Sc3AlN4 (P-43m) / hybrid DFT (HSE06) / theoretical E_gap 3.75 eV
MoB-type WB / DFT (r2SCAN) / DOS near EF (about ±0.4 eV) 0.295 states/eV per atom
Bi2 Mg2 Sr1 (C2/m), (110) surface, 9.0 Å slab / HISS / theoretical E_gap 1.35 eV
Mg1 Nb2 Rh3 (P4/mmm), (110) surface, 8.3 Å slab / DFT (r2SCAN) / mean NN distance 2.640 Å / z_max − z_min of the slab's atomic positions 6.875 Å / shortest interatomic contact 2.571 Å
CoAgAl2 (Fm-3m), (110) surface, 4.2 Å film / EAM (force field) / surface energy per unit area 1.03 J m-2
AlB2-type ScB2 (P6/mmm) / SOGGA11 / DOS near EF (about ±0.4 eV) 0.302 states/eV per atom
In3GaN2As2 (Cm) / DFT-PBEsol / atomic volume 19.7 Å^3/atom
Cu1 I2 O6 (P21/m), neutral O vacancy (site 3 of 4), 36 atoms/cell / DD-RSH-CAM / theoretical energy gap between occupied and unoccupied states 3.644 eV / net spin magnetic moment per cell 4 Bohr magnetons / highest spin magnetic moment among all atomic sites 0.892 Bohr magnetons
Mo3 S5 Se3 Ti1 (Cm), neutral S vacancy (site 4 of 5), 24 atoms/cell / r²SCAN+D3(BJ) / average outward movement of the atoms coordinating the defect site -0.013 Å / maximum host-atom displacement 0.050 Å
Ca2VN3 (Cmc21), neutral N vacancy (5-fold site), 36-atom cell, from the pure elements / r²SCAN+rVV10 (remark: doubtful: it includes the strain energy of another functional's geometry) / E_f 3.63 eV
C4 Hf5 N1 (Immm), (010) surface, 4.6 Å slab / r²SCAN+SOC / DOS near EF (about ±0.2 eV) 0.235 states/eV per atom
Ruddlesden-Popper Ba2SnO4, (100) surface, 4.2 Å slab / MS1 / EA 1.64 eV
Ag2 Ca1 In1 (P63/mmc) / r²SCAN+D4 / theoretical E_gap 0.00 eV
YAu6Al (C2/m), (010) surface, 4.3 Å film / DFT-PBEsol / mean NN distance 2.699 Å / z_max − z_min of the slab's atomic positions 2.522 Å / shortest interatomic contact 2.577 Å
ordered Ge0.3Si0.7 (I-4m2) / hybrid DFT (HSE06) / theoretical largest spacing between adjacent energy levels near the Fermi level 0.948 eV / theoretical energy gap between occupied and unoccupied states 0.948 eV [experiment: Ge0.3Si0.7 (alloy, amorphous): optical gap 1.5 eV (film, hydrogenated (a-Si1-xGex:H))]
Mo1 Si1 Zr1 (Pnma), (100) surface, 6.9 Å slab / HISS / workfunction 2.67 eV